Calculations on MnZn$_{2}$Ga (P4/mmm, no. 123) with DFT-r2SCAN yield an interband ε2 (0.5 eV) of 20, an interband ε2 (0.75 eV) of 22, an interband ε2 (1 eV) of 28, an interband ε2 (1.25 eV) of 24, an interband ε2 (1.5 eV) of 22 and an interband ε2 (2 eV) of 17.
With DFT-r2SCAN, we obtain for ScHfGa$_{3}$ (Cmcm, no. 63) a resistivity times mean free path along worst axis of 28.8 ×10⁻¹⁶ Ω m².
Calculations on ZrTiAuN (Cmcm, no. 63) with DFT-r2SCAN yield a formation energy of -1.34 eV/atom.
Calculations on Mg$_{30}$ZnAlO$_{32}$ (P4/mmm, no. 123) with DFT-r2SCAN yield a volume of 9.4 Å³/atom.
Calculations on NbPd12Al3 (P4/mmm) with DFT-r2SCAN yield a nearest neighbours (Pd–Al) of 2.67 Å, a nearest neighbours (Pd–Pd) of 2.74 Å and a nearest neighbours (Nb–Pd) of 2.75 Å.
Calculations on Ti$_{2}$Ir$_{2}$PdCuAl$_{2}$ (P$\bar{4}$m2, no. 115) with DFT-r2SCAN yield an electrons per atom (filled shells, Cu 3d) of 9.7, a band centre from the Fermi level (filled shells, Cu 3d) of -3.54 eV, an electrons per atom (filled shells, Al 3p) of 2.5 and a band centre from the Fermi level (filled shells, Al 3p) of -4.02 eV.
With r2SCAN+U, we obtain for Bi2NiRhO6 (P21/c) a resistivity times mean free path along worst axis of 85.4 ×10⁻¹⁶ Ω m² and a spin polarisation of current of 99 %.
Calculations on Mg$_{5}$ZrIr$_{6}$ (Cmmm, no. 65) with DFT-r2SCAN yield a mean Bader basin volume (Mg) of 4.8 Å³, a mean Bader basin volume (Zr) of 11.5 Å³ and a mean Bader basin volume (Ir) of 24.5 Å³.
With r2SCAN+rVV10, we obtain for Hg$_{2}$GeS$_{4}$ (I$\bar{4}$2m, no. 121) a mean Bader basin volume (Hg) of 24.5 Å³, a mean Bader basin volume (Ge) of 13.1 Å³ and a mean Bader basin volume (S) of 27.7 Å³.
With DFT-r2SCAN, we obtain for Pb$_{2}$PuO$_{5}$ (C2/m, no. 12) an energy above hull of 52 meV/atom, a cohesive energy of 4.87 eV/atom, a density of 9.08 g/cm³ and a formation energy with spin-orbit coupling of -1.964 eV/atom.
With r2SCAN+rVV10, we obtain for Ag$_{2}$In$_{2}$SeS$_{3}$ (C2, no. 5) a mean electron effective mass of 0.13 m_e.
Calculations on SrCrO$_{4}$ (I4$_{1}$/a, no. 88) with DFT-r2SCAN yield a hole mass (in the ab plane) of 3.5 m_e and a hole mass (along c) of 6.0 m_e.
With DFT-r2SCAN, we obtain for TaNb$_{14}$W (Cmmm, no. 65) a unscreened plasma energy of free electrons of 7.34 eV, a least unscreened plasma energy over polarisations of 6.85 eV, a lowest plasmon of 11.01 eV, a plasmonic quality −ε1/ε2 at 633 nm of 0.09, a sunlight absorbed by an opaque piece of 31 % and a daylight through a 10 nm film of 22 %.
Calculations on Rb2NaOBr (P4/mmm) with r2SCAN+rVV10 shifted to the HSE06 gap yield a refractive index at long wavelengths of 1.68, an electronic permittivity of 2.83, a refractive index at 589 nm of 1.76, a birefringence at long wavelengths of 0.024, a birefringence at 589 nm of 0.053 and an onset of direct absorption at 1 per μm of 2.29 eV.
With r2SCAN+rVV10, we obtain for Cs$_{3}$Rb$_{5}$H$_{8}$ (R$\bar{3}$m, no. 166) an electron mass (in the ab plane) of 0.49 m_e and an electron mass (along c) of 0.56 m_e.
Calculations on Y$_{2}$O$_{2}$(CO$_{3}$) (C2/c, no. 15) with r2SCAN shifted to the HSE06 gap yield a refractive index at long wavelengths of 1.83, an electronic permittivity of 3.35, a refractive index at 589 nm of 1.85, a birefringence at long wavelengths of 0.038, a birefringence at 589 nm of 0.039 and a Abbe number of 54.
Calculations on La3Si2 (Immm) with DFT-r2SCAN yield a resistivity times mean free path along worst axis of 38.0 ×10⁻¹⁶ Ω m² and a spin polarisation of current of 66 %.
With DFT-r2SCAN, we obtain for Pd$_{4}$InSn (C2/m, no. 12) a states at the Fermi level per eV per atom of its element (Pd 4d) of 0.25, a states at the Fermi level per eV per atom of its element (In 5s) of 0.085, a states at the Fermi level per eV per atom of its element (In 5p) of 0.33, a states at the Fermi level per eV per atom of its element (Sn 5s) of 0.11 and a states at the Fermi level per eV per atom of its element (Sn 5p) of 0.40.
Calculations on Ni$_{4}$Zn$_{3}$Sn (I4/mmm, no. 139) with DFT-r2SCAN yield a nearest neighbours (Ni–Zn) of 2.47 Å and a nearest neighbours (Ni–Sn) of 2.59 Å.
With r2SCAN+rVV10, we obtain for BaLa5Sb6 (C2/m) a states at Fermi level with spin-orbit coupling of 0.35 per eV per atom.
Calculations on RbURuO$_{6}$ (Imma, no. 74) with DFT-HSE06 yield a calculated band gap of 2.04 eV.
With r2SCAN+rVV10 shifted to the HSE06 gap, we obtain for LiTlS (P4/nmm, no. 129) a calculated onset above band gap of 0.65 eV, an onset of direct absorption at 10 per μm of 3.15 eV, a direct absorption at 589 nm of 0.79 per μm and an efficiency of an ideal solar cell 0.5 μm thick by direct absorption of 12.2 %.
With DFT-r2SCAN, we obtain for La$_{2}$Ir$_{2}$AsPO$_{2}$ (P4mm, no. 99) an electrons per atom (filled shells, O 2p) of 4.7 and a band centre from the Fermi level (filled shells, O 2p) of -4.39 eV.
Calculations on Sn-119 Moessbauer spectrometry of PtAgAu$_{2}$Sn$_{6}$ (P2$_{1}$/c, no. 14) with DFT-r2SCAN yield a mean isomer shift against CaSnO3 or SnO2 of 2.39 mm/s.
With r2SCAN+rVV10 shifted to the HSE06 gap, we obtain for C$_{12}$H$_{10}$N$_{2}$O$_{7}$S$_{2}$Zn$_{2}$ (P$\bar{1}$, no. 2) a refractive index at long wavelengths of 1.86, an electronic permittivity of 3.45, a refractive index at 589 nm of 1.92, a birefringence at long wavelengths of 0.439, a birefringence at 589 nm of 0.518 and a Abbe number of 17.
With r2SCAN+rVV10, we obtain for SrAg$_{2}$GeTe$_{4}$ (I222, no. 23) a states at the Fermi level of 0.057 per eV per atom.
With DFT-r2SCAN, we obtain for VWFe (P4/nmm, no. 129) a unscreened plasma energy of free electrons of 4.97 eV, a least unscreened plasma energy over polarisations of 4.47 eV, a lowest plasmon of 15.85 eV, a sunlight absorbed by an opaque piece of 40 %, a daylight through a 10 nm film of 14 % and a width of hyperbolic range of 0.00 eV.
Calculations on Hf$_{6}$MoPt (I4/mmm, no. 139) with DFT-r2SCAN yield a formation energy of -0.27 eV/atom.
With r2SCAN+rVV10, we obtain for FrCu$_{2}$Cl$_{3}$ (Cmcm, no. 63) an electron mass (along c) of 0.38 m_e, an electron mass (along a) of 0.40 m_e and an electron mass (along b) of 0.40 m_e.
Calculations on Sr$_{2}$Rh$_{4}$InGe$_{3}$ (P$\bar{4}$m2, no. 115) with DFT-r2SCAN yield an electrons per atom (filled shells, Ge 4s) of 1.5, a band centre from the Fermi level (filled shells, Ge 4s) of -9.14 eV, an electrons per atom (filled shells, Ge 4p) of 2.9 and a band centre from the Fermi level (filled shells, Ge 4p) of -3.43 eV.
With DFT-r2SCAN, we obtain for Mg$_{3}$CuAl$_{3}$Si$_{2}$ (P$\bar{6}$2m, no. 189) an electrons per atom (filled shells, Cu 3d) of 9.7, a band centre from the Fermi level (filled shells, Cu 3d) of -4.18 eV, an electrons per atom (filled shells, Al 3p) of 2.6, a band centre from the Fermi level (filled shells, Al 3p) of -4.19 eV, an electrons per atom (filled shells, Si 3p) of 3.7 and a band centre from the Fermi level (filled shells, Si 3p) of -3.30 eV.
With DFT-r2SCAN, we obtain for La$_{2}$AuZnGe$_{2}$ (Pmm2, no. 25) a nearest neighbours (Zn–Ge) of 2.45 Å, a nearest neighbours (Au–Ge) of 2.56 Å, a nearest neighbours (La–Ge) of 3.28 Å and a nearest neighbours (La–Au) of 3.30 Å.